* MnFeAs [P4/nmm], +1.5% uniaxial strain along [110]: PBE density of states within about 0.4 eV of the Fermi level 0.741 states/eV per atom, largest spin moment on one atom 3.301 μB, energy relative to the unstrained cell 1.999 meV/atom, uniaxial stress, positive in tension 2.687 GPa [experiment: unstrained MnFeAs (tetragonal, P4/nmm): ordered moment 3.6 μB (for Mn, 290 K)]